| compound | system | functional | remark | transition level above valence band of 4H-SiC (+2/+1) [eV] | transition level above valence band of 4H-SiC (-1/-2) [eV] |
|---|---|---|---|---|---|
| interstitial C near the interface of SiO2 on 4H-SiC(1-100) | 1.1 Å into the amorphous SiO2 from interface 1, bonded to 1 C + 1 O at charge +2, bonded to 1 O at charge -2 | r²SCAN | one site in one model; one charge is only metastable; includes a wider rearrangement of the stack; its rebonding leaves an atom further out short of a bond; the same calculation in HSE06 missed its lab check | -0.77 | 2.99 |